Calculated properties

Formula, Space group, Method, Unit cell dimension a [Å], Cell parameter along the b axis [Å], Cell length c [Å], Crystal density [g/cc], ⟨d_NN⟩ [Å], Angle between the a and c axes of the conventional cell [deg]
SrCaNi4F12, C2/m, hybrid DFT (HSE06), 11.43, 9.104, 5.251, 4.038, 2.043, 117.3